Compound; Symmetry; System; Method; Result
ordered Hf₀.₅Ti₀.₅O₂; Pc; -; PBEsol; "lattice constant a 4.933 Å; lattice constant b 4.946 Å; lattice constant c 5.313 Å"
CdHgSSe; P3m1; -; PBE; "lattice constant a 4.307 Å; lattice constant c 7.048 Å; density 6.219 g/cm³; mean distance to the nearest neighbour 2.617 Å; mean distance from Se to its 4 nearest neighbours 2.684 Å"
RuPdGeSi; P21; -; r²SCAN; "lattice constant a 4.793 Å; lattice constant b 4.765 Å; lattice constant c 4.894 Å; density 9.160 g/cm³; mean distance to the nearest neighbour 2.464 Å; β of the conventional cell 91.19 °"
CoPt3Cu2; P3m1; Ir substituting for Pt (next to 3 Co and 9 Pt), 16.7% Ir; PBEsol; "lattice constant a 2.680 Å; lattice constant c 12.76 Å; mean distance from the doped site to its 12 nearest neighbours 2.668 Å; change in volume per atom -0.725 %"
In₂GaAs₃; P3m1; P-on-As substitution (P_{As}) (site 2 of 6), 1 in 18; PBEsol; "lattice constant a 4.185 Å; lattice constant c 20.77 Å; mean distance from the doped site to its 4 nearest neighbours 2.539 Å; change in volume per atom -0.532 %"
MnCoNi₆; P4/mmm; -; PBEsol; "lattice constant a 3.484 Å; lattice constant c 7.007 Å"
lanthanum metaphosphate; C222₁; N-on-O substitution (N_{O}) (site 4 of 5), 1 in 18; r²SCAN; "lattice constant a 8.678 Å; lattice constant b 11.29 Å; lattice constant c 7.498 Å; mean distance from the doped site to its nearest neighbour 1.603 Å; change in volume per atom 1.341 %"
Ga2PSb; R3m; Si substituting for Ga (next to 1 P and 3 Sb), 1 in 16; PBEsol; "lattice constant a 4.099 Å; lattice constant c 40.10 Å; mean distance from the doped site to its 4 nearest neighbours 2.499 Å; change in volume per atom 0.439 %"